Q: What does PBE0-D3(BJ)/SMD//B3LYP-D4 with no outer waters give for the aqueous conversion of [Ba(HO2)(OH)(H2O)6] (distorted dodecahedral, singlet, ligand bound by 1 O, protonated at O) to [Ba(HO2)(OH)(H2O)5] (capped trigonal prismatic, singlet, ligand bound by 1 O, protonated at O) (balanced by liquid water; ligand, in any protonation state: peroxide) (remark: not checked against measurements)?
A: The standard Gibbs free energy change at 25 °C is 5.6 kJ mol⁻¹.

Q: What does LC-ωPBE-D3(BJ)/SMD//B3LYP-D4 with no outer waters give for the aqueous conversion of [Sn(HO2)(OH)4(H2O)]⁻ (octahedral, singlet, ligand bound by 1 O, protonated at O) to [Sn(HO2)(OH)4]⁻ (trigonal bipyramidal, singlet, ligand bound by 1 O, protonated at O) (balanced by liquid water; ligand, in any protonation state: peroxide) (remark: not checked against measurements)?
A: The standard Gibbs free energy change at 25 °C is -7.0 kJ mol⁻¹.